Simulation summary

| crystal | system | theory | remark | result |
|---|---|---|---|---|
| loss of one I atom from adsorbed SiClI to the surface, forming SiCl* and I*, on Si-terminated NbSi2(10-12) | - | rev-vdW-DF2 | not checked against measurements | ΔrE for separately adsorbed species -1.00 eV |
| α-cristobalite SiO2(101) with single silanols (one OH per surface Si) at 4.9 per nm² | reaction O-Hf(C5H5)(NMe2)2* + O3 → O-Hf(NMe2)2(C5H5O3)* (oxidant's insertion; following O-H* + HfCp(NMe2)3 → O-Hf(C5H5)(NMe2)2* + HNMe2; the grafted Hf is bonded to one O of the surface), lateral cell area of 1.63 nm² | HSE06-D3(BJ)//r2SCAN+rVV10 | not checked against measurements | product energy referenced to the separated reactants -0.82 eV; ΔE_rxn from the separated reactants to the product, at the most favourable site found -1.16 eV |
| protonation of adsorbed acac by HCOOH* to form Hacac* and HCOO* on Ru(10-15) | Hacac: acetylacetone (enol), acac: acetylacetonate | RPBE//rev-vdW-DF2 | not checked against measurements | ΔrE for separately adsorbed species -0.68 eV |
| Si(001)-2×1:H (otherwise fully H-covered) at −1.5% in-plane strain | reaction Cl* + H* → HCl(g) (recombinative desorption; both atoms leave one Si atom) with both atoms from the first of two neighbouring top atoms that aren't dimerised (SiH-Cl and SiH-H), lateral cell area of 2.29 nm² | HSE06-D3(BJ)//r2SCAN+rVV10 | not checked against measurements | ΔE to the non-interacting products (reaction energy) 2.40 eV; reaction energy with products still adsorbed 2.08 eV; desorption energy of the gas-phase product 0.32 eV |
| amorphous Si2N2O (1.7 NH2/nm², 3.4 OH/nm², 3.4 NH/nm²) | reaction N-H* + Hf(NMe2)4 → N-Hf(NMe2)3* + HNMe2 (Hf(NMe2)4 = tetrakis(dimethylamido)hafnium), slab cell with a surface area of 1.18 nm² | HSE06-D3(BJ)//r2SCAN+rVV10 | not checked against measurements; its edge-sharing tetrahedra may be unusually reactive; one patch of a glass that a learned potential made; the slab has a lower form | energy of the adsorbed products relative to the separated reactants -1.78 eV; ΔE, separated reactants → separated products -1.44 eV; E_des of the gaseous product 0.34 eV |
| amorphous Si3N4 film surface with NH2 and NH site densities of 4.3 and 4.3 nm⁻², respectively | reaction [C2H3O2]* + Hf(NMe2)4 → NMe2* + [C2H3O2]Hf(NMe2)3 (Hf(NMe2)4 = tetrakis(dimethylamido)hafnium) at a full inhibitor layer of acetic acid (bound by AcOH + NH2* → C2H3O2* + NH3; 4.3 per nm²), less one molecule per cell,, slab cell with a surface area of 1.16 nm² | r2SCAN+rVV10 | not checked against measurements; its edge-sharing tetrahedra may be unusually reactive; one patch of a glass that a learned potential made; the separated products may be too high; the slab has a lower form | ΔE, separated reactants → separated products -0.94 eV |
| bare TiN(100) | reaction RuO4 → RuO3* + O* at a full inhibitor layer of 1,2,4-triazole (bound by triazole → C2H2N3* + ½ H2; 5.6 per nm²), 1.78 nm² cell | optB88-vdW//r2SCAN+rVV10 | not checked against measurements | energy of the adsorbed products relative to the separated reactants -1.23 eV |
| otherwise H-covered Si(001)-2×1, with its top three layers of Ge | reaction Cl* + H* → HCl(g) (recombinative desorption) at neighbouring atoms of two dimers in one row (Ge-Cl and Ge-H), lateral cell area of 2.36 nm² | HSE06-D3(BJ)//r2SCAN+rVV10 | not checked against measurements; its electronic state is in doubt | reaction energy with products still adsorbed 2.56 eV; desorption energy of the gas-phase product -0.18 eV |
| the reaction Ta((CH3)3CN)N* → TaN* + (CH3)3CN* on N-terminated ε-TaN(10-11) | - | rev-vdW-DF2 | this method puts whole depositions too far uphill | ΔrE for separately adsorbed species -0.11 eV |
| reaction MoCp(CO)2(NO)* + O* → Mo(cyclo[CCHCHCHCH])(CO)2(NO)* + OH* on Mo(321) | - | RPBE//rev-vdW-DF2 | this method puts whole depositions too far uphill | ΔrE for separately adsorbed species 0.27 eV |
| dissociation of adsorbed AlFI2 into adsorbed AlFI and an adsorbed I atom on Al-terminated γ-TiAl(110) | - | optB88-vdW//rev-vdW-DF2 | this method puts whole depositions too far uphill | ΔrE for separately adsorbed species 0.15 eV |
| Cu2O(100) with 5.6 bridging OH per nm² (a model of copper's native oxide) | reaction O-H* + Ru(tmm)(CO)3 → O-Ru(CO)3(tmm·H)* (Ru(tmm)(CO)3 = tricarbonyl(trimethylenemethane)ruthenium) at a full inhibitor layer of aniline (bound by aniline + OH* → C6H6N* + H2O; 4.2 per nm²), less one molecule per cell,, 1.43 nm² cell | r2SCAN+rVV10 | not checked against measurements | energy of the adsorbed products relative to the separated reactants 0.39 eV |